DFT results

Ti2Ag (I4/mmm), +3% biaxial strain in the (001) plane by DFT (PBEsol) => mean atomic volume 17 Å³/atom
anti-CdCl2-type caesium oxide, external pressure of 1.5 GPa by DFT (PBEsol) => m_h* (harmonic average over directions) 1.492 m₀, G_Hill 7.84 GPa, aggregate Young's modulus Y (VRH) 20.88 GPa, elastic tensor component C11 34.63 GPa, elastic tensor component C12 15.63 GPa
MoHfN (P3m1) by DFT (r2SCAN) => elastic tensor component C13 150.3 GPa, elastic tensor component C33 446.1 GPa, elastic tensor component C44 103.1 GPa, Drude plasma energy ħω_p averaged over directions 4.600 eV, ab-plane unscreened plasma frequency 4.483 eV, Drude ħω_p (c-axis component) 4.826 eV
AgScSe2 (P-3m1), +1.5% (0001) biaxial strain by rev-vdW-DF2 => mean atomic volume 22 Å³/atom
Ni3PtAl4 (Im-3m) by DFT (PBEsol) => longitudinal wave velocity of the polycrystalline aggregate 5.821 km/s, polycrystalline shear wave velocity 2.922 km/s, Θ_D (elastic) 420.4 K
GaAl3As4 (P-43m) by hybrid DFT (HSE06) => theoretical band-gap energy 1.9 eV [measured: Ga0.25Al0.75As (alloy, F-43m): band gap = 2.0 eV (300 K, indirect, Schottky barrier photoresponse)]
Au (Fm-3m), +1% biaxial strain in the (001) plane by DFT (r2SCAN) => ab-plane electron-phonon resistivity at room temperature 2.884 micro-ohm cm, phonon-limited resistivity along the c axis at room temperature 2.839 micro-ohm cm, electron-phonon coupling constant λ 0.207, mean free path of electrons at room temperature 30.75 nm [measured: unstrained Au (Fm-3m): resistivity = 2.3 μΩ cm (bonding wire), resistivity = 2.2 μΩ cm (bulk value), electron–phonon coupling constant = 0.13 (femtosecond pump-probe reflectivity)]
MoZrSi2 (R-3m), lattice fixed to that of ZrTaSi2 by DFT (PBEsol) => elastic tensor component C13 108.5 GPa, elastic tensor component C33 152.2 GPa, elastic tensor component C44 88.50 GPa, Drude plasma energy ħω_p averaged over directions 3.597 eV, ab-plane unscreened plasma frequency 4.075 eV, Drude ħω_p (c-axis component) 2.367 eV